Calculated properties

## initially bare (110) surface of rutile GeO2 after exchanging 5.6 oxygen atoms per square nanometer for 2 bromine atoms apiece, 1.07 nm² surface cell
r2SCAN+rVV10 results
remark: a rebuilt layer, which a real surface needn't reach; from a provisional projection; sensitive to the slab's thickness
mean ICOHP of the intact Ge–O back bonds before modification, for surface Ge bonded to 1 Br of the added atoms: -4.57 eV
avg. ICOHP (Ge–O back bonds, intact), after modification, surface Ge bound to 1 added Br: -7.61 eV